Crystal	Symmetry	Case	Theory	Result
MgTiN2	Pnma	at T = 300 K	r²SCAN	phonon thermal conductivity in the a direction inside one 100 nm grain 7.5 W/(m·K); phonon thermal conductivity in the b direction inside one 100 nm grain 20 W/(m·K); phonon thermal conductivity in the c direction inside one 100 nm grain 7.2 W/(m·K)
LaIrO3	Pnma	-	r²SCAN	heat of formation -2.23 eV/atom
K4UO2(PO4)2	P42/nmc	-	r²SCAN	heat of formation -2.70 eV/atom
Sr4AsPBr2	P2/m	at T = 300 K	r2SCAN+rVV10	median free path ℓ of the phonons that carry heat 15 nm; median speed of heat-carrying phonons 1.8 km/s; median τ of heat-carrying phonons 7.1 ps
K5CuSb2	R-3m	at T = 300 K	r2SCAN+rVV10	frequency at 50% cumulative lattice thermal conductivity for 100 nm grains 32 1/cm; frequency at 90% cumulative lattice thermal conductivity for 100 nm grains 83 1/cm
PtS2	P63mc	at T = 600 K	r2SCAN+rVV10	lattice thermal conductivity (κl) along [100] 63 W/(m·K); κL,b 63 W/(m·K); lattice thermal conductivity along the c axis 1.5 W/(m·K)
MgAl2GeN4	I-42m	-	r²SCAN	valence band edge slope dE_v/dT at 300 K with fixed lattice parameters 0.29 meV/K; fixed-lattice zero-point renormalisation of the valence band edge 215 meV; valence band edge shift at 300 K (fixed lattice) 258 meV
BaCa2SbP	P4mm	at T = 600 K	r2SCAN+rVV10	50% thermal conductivity accumulation frequency 39 1/cm; 90% thermal conductivity accumulation frequency 241 1/cm